Compound  Symmetry  System  Functional  Remark  Result
Re adatom on a free-standing 1T-SnS2 monolayer containing a single top-layer S vacancy  -  -  RPBE on r²SCAN+rVV10 geometries  the same calculation in r2SCAN+rVV10 missed its lab check; a lower state that displaces an atom of the sheet isn't counted  binding energy (at its deepest site, against the free atom, positive if bound) 5.11 eV; energy relative to an adatom on the pristine sheet (at its deepest site) -0.66 eV
Rh  Fm-3m  substitutional Mn-Mn pair on Rh sites, 108-site supercell, 3.78 Å apart, on lattice sites 3.81 Å apart, sharing 4 host neighbours, parallel moments  RPBE on rescaled r²SCAN geometries  the same calculation in r2SCAN missed its lab check on indium's pairs in Cu and Ag  binding energy (positive if they attract) -0.025 eV